Simulation summary

formula  space group  case  functional  result
M'-YTaO4(010) surface  P2/c, no. 13  -  r²SCAN  r2SCAN energy change on adsorption of H2 without dissociation -0.11 eV
Mg3Ga6Al4Sn3P16  P-43n, no. 218  -  r²SCAN  bulk elastic modulus 78 GPa
BaCuAs  P63/mmc, no. 194  -  r²SCAN+rVV10  net magnetization 0.0 μB/atom
RbNaCaLu4O8  P21/m, no. 11  -  HSE06  theoretical VBM–CBM gap 5.4 eV
Zr2ZnGa5(118) surface  I4/mmm, no. 139  -  r²SCAN  E_vac − E_F 4.3 eV
LiCoGa2  Fm-3m  (210) surface  r²SCAN+rVV10  γ_surf 1.5 J m-2
RaSr2(O2)3  P-1, no. 2  -  r²SCAN  cell volume per atom 16 Å3/atom
Ca2V2O7  P41212  -  r²SCAN  shear modulus G 39 GPa; Young's modulus 101 GPa
B3Se2S  P-3m1, no. 164  -  r²SCAN+rVV10  cell volume per atom 15 Å3/atom
Zn3Si5N8  P1  -  r²SCAN  maximum local magnetic moment 0.29 μB; magnetisation μ_0M 0.00 T
Th5Be4Ga2Si5  P-6m2, no. 187  -  r²SCAN  E_f -0.6 eV atom⁻¹
AuZn4  I4/m, no. 87  -  r²SCAN+rVV10  net magnetization 0.0 μB/atom
Ti11Mo5N15  P4mm, no. 99  -  GGA-PBEsol  shear modulus G 182 GPa; Young's modulus 457 GPa
Sc2TaNbSi4O16  P-4m2, no. 115  -  HSE06  theoretical VBM–CBM gap 4.5 eV
HfMnSi(112) surface  Pnma, no. 62  -  r²SCAN  γ_surf 2.1 J m-2
Bi2Se(0001) surface  P-3m1, no. 164  -  r²SCAN+D4  E_vac − E_F 4.4 eV
MgFe2O3  P-1, no. 2  neutral iron-site vacancy (VFe)  r²SCAN+U  net magnetic moment of the vacancy supercell relative to the pristine supercell 2 μB
Sr2Ca3F10  R-3m, no. 166  -  HSE06  theoretical E_g (direct) 9.27 eV
Cr3Si-type Ti3Pt(211) surface  -  -  r²SCAN  E_vac − E_F 3.7 eV
NbIn7Sb8  F-43m  (110) surface  r²SCAN  r2SCAN energy change on adsorption of CH4 without dissociation -0.08 eV
In8Ga3AlAs12  I-4, no. 82  -  the study of doping limits (r²SCAN, against HSE06's band edges)  p-type Fermi level limit above E_v -0.43 eV
Na9Ba10AgTe10F10  P-4, no. 81  -  HSE06  theoretical SOC-corrected band gap 3.10 eV
Sr6GeSiN6  R-3, no. 148  nonmagnetic calculation  r²SCAN  ρ_calc 4.55 g cm⁻³; E_coh 4.35 eV atom⁻¹
Cs2NdCl5(201) surface  Pnma, no. 62  -  r²SCAN+rVV10  γ_surf 0.2 J m-2